Computed values

formula  symmetry  case  functional  result
KFeSSe  No. 3  neutral Vac(S), 32-atom cell  DFT-r2SCAN  net μ_spin per cell 0.000 μB; largest on-site spin moment 3.381 μB
(11-20)-oriented IrCo3Ni surface  No. 160  5.1 Å film  DFT-r2SCAN  vacuum work function 4.5 eV
Ti2PtNiGe2  No. 6  neutral Vac(Pt) (site 2 of 4), 48-atom cell, from the pure elements  r²SCAN+rVV10  formation energy E_f 2.9 eV
(11-20)-oriented KO3Br surface  No. 160  11.9 Å film  DFT-PBEsol  E_vac − E_VBM 6.6 eV